Calculated properties

compound; symmetry; theory; cell volume per atom [Å^3/atom]
Ca2SnTe3; C2/m; DFT (LDA); 30.6
Nb2Si; P63/mmc; vdW-DF3-opt2; 16.2
SrPdCd4; P-6m2; r2SCAN+SOC; 23.4
NiIr2; P-3m1; DFT-r2SCAN; 13.2